Computed values

Nb-Mo compound Nb$_6$Mo (C2/m, #12) by MACE-MPA-0 (machine-learned potential) => formation energy -0.04 eV per atom